First-principles data

Calculations on NbO9Sr3TaZn in P3m1, #156 with SCAN+rVV10 (remark: doubtful) yield a harmonic mean of the directional hole effective masses of 0.751 m0. Calculations on Cu2CdGeSe2S2 in Fmm2 with SCAN+rVV10 yield a harmonic mean of the directional hole effective masses of 0.540 m0 and a median optical transition energy of 3.853 eV. With rMS-RPBEl, we obtain for BrCs4F2H in Pmmm, #47 (remark: doubtful) a harmonic mean of the directional hole effective masses of 1.627 m0. Calculations on Br2Cl4Rb2Ti in I4/mmm, #139 with DFT (r2SCAN) (remark: doubtful) yield a harmonic mean of the directional hole effective masses of 1.353 m0. With SCAN+rVV10, we obtain for Ag2CaS4Si in I222, #23 a harmonic mean of the directional hole effective masses of 0.393 m0 and a median optical transition energy of 5.954 eV. Calculations on HgAlBSnO6 in R3 with DFT-PBEsol (remark: doubtful) yield a harmonic mean of the directional hole effective masses of 1.824 m0. Calculations on Cd3HgSe2S2 in Amm2 with HSE12 yield a harmonic mean of the directional hole effective masses of 0.286 m0 and a ΔH_mix relative to Cd3HgS4 (Amm2) and Cd3HgSe4 (Amm2) of 5.729 meV/atom. Calculations on a nanosheet of Ga2Te5 in Cmc21, #36 (2L) with DFT (LDA) yield a harmonic mean of the directional hole effective masses of 0.393 m0. With DFT (r2SCAN), we obtain for Hg2MgSe3 in Cm, #8 a harmonic mean of the directional hole effective masses of 0.127 m0, an arithmetic mean of the Voigt and Reuss shear moduli of 14.64 GPa, a Young's modulus E in the Hill approximation of 39.97 GPa, a Hill-averaged Poisson ratio of 0.365, a longitudinal wave speed cL in a polycrystal of 3.272 km/s and a speed of sound (shear waves, polycrystal) of 1.506 km/s. Calculations on CaIn2S3Te in C2, #5 with DFT (r2SCAN) yield a harmonic mean of the directional hole effective masses of 1.070 m0. Calculations on AlN with DFT (r2SCAN) yield a harmonic mean of the directional hole effective masses of 0.705 m0 and a median optical transition energy of 9.785 eV. With DFT (r2SCAN), we obtain for Li3BiO4 in I-43m (remark: doubtful) a harmonic mean of the directional hole effective masses of 2.357 m0. With DFT (r2SCAN), we obtain for C3LuSc3 in Cc, #9 a harmonic mean of the directional hole effective masses of 0.186 m0, an arithmetic mean of the Voigt and Reuss shear moduli of 61.01 GPa, a Young's modulus E in the Hill approximation of 155.0 GPa, a ΔH_mix relative to Sc4C3 (I-43d) and Lu4C3 (I-43d) of 9.627 meV/atom, a Hill-averaged Poisson ratio of 0.271 and a longitudinal wave speed cL in a polycrystal of 5.741 km/s. Calculations on GePd2Se6Si in Cm, #8 with mTASK yield a harmonic mean of the directional hole effective masses of 1.095 m0 and a median optical transition energy of 4.948 eV. With SG4, we obtain for a nanosheet of ClOSc in Pmmn, #59 (number of layers: 1) (remark: doubtful) a harmonic mean of the directional hole effective masses of 0.729 m0. Calculations on 4H-AgI with r²SCAN+D3(BJ) yield a harmonic mean of the directional hole effective masses of 0.677 m0. Calculations on Au2Cs3KP2 in Pm, #6 with DFT-PBEsol yield a harmonic mean of the directional hole effective masses of 1.382 m0. Calculations on a nanosheet of Hf3S2Se6Zr in Pm, #6 (2L) with mTASK yield a harmonic mean of the directional hole effective masses of 0.235 m0. Calculations on Br6Pb6SSe2 in C2/m, #12 with DFT (LDA) yield a harmonic mean of the directional hole effective masses of 0.516 m0. Calculations on Ga2N2OSZn2 in Pm, #6 with DFT (r2SCAN) yield a harmonic mean of the directional hole effective masses of 0.441 m0 and a ΔH_mix relative to ZnGaNO (Pmc21) and ZnGaNS (Pmc21) of 72.83 meV/atom. Calculations on Hf2TiSiC4 in P3m1 with vdW-DF3-opt1 yield a harmonic mean of the directional hole effective masses of 3.083 m0. With DFT-PBEsol, we obtain for CO3Sr in Ama2, #40 (remark: doubtful) a harmonic mean of the directional hole effective masses of 3.224 m0. With MS0, we obtain for GaLaSe2 in Pmc21, #26 a harmonic mean of the directional hole effective masses of 0.372 m0. With mBJ, we obtain for O6SeW in R-3, #148 a harmonic mean of the directional hole effective masses of 3.064 m0. With r²SCAN+D3(BJ), we obtain for In2PSb in I-42d a harmonic mean of the directional hole effective masses of 0.093 m0. With MS-PBEl, we obtain for Al5As2N3 in C2, #5 a harmonic mean of the directional hole effective masses of 1.271 m0. Calculations on LaLu3O24W6 in P1, #1 with DFT-PBEsol yield a harmonic mean of the directional hole effective masses of 4.197 m0, a median optical transition energy of 7.625 eV and a ΔH_mix relative to La2W3O12 (C2/c) and Lu2W3O12 (C2/c) of 6.681 meV/atom. Calculations on B4CO4 in I-4, #82 with DFT (r2SCAN) yield a harmonic mean of the directional hole effective masses of 1.694 m0. Calculations on Pb5SnTe6 in C2/m, #12 with BEEF-vdW yield a harmonic mean of the directional hole effective masses of 0.121 m0. Calculations on Pb5S3SeSnTe2 in Pm, #6 with DFT-PBEsol (remark: doubtful) yield a harmonic mean of the directional hole effective masses of 0.128 m0. Calculations on BaH6MgSr in P3m1, #156 with DFT-PBEsol yield a harmonic mean of the directional hole effective masses of 0.864 m0, an arithmetic mean of the Voigt and Reuss shear moduli of 35.99 GPa, a Young's modulus E in the Hill approximation of 85.23 GPa, a Γ-point frequency of the computational cell's topmost phonon branch of 1245 cm-1, a median optical transition energy of 5.597 eV and a ΔH_mix relative to Ba2MgH6 (P-3m1) and Sr2MgH6 (P-3m1) of 10.00 meV/atom. With DFT (r2SCAN), we obtain for kesterite Cu2GeSe4Zn a harmonic mean of the directional hole effective masses of 0.151 m0.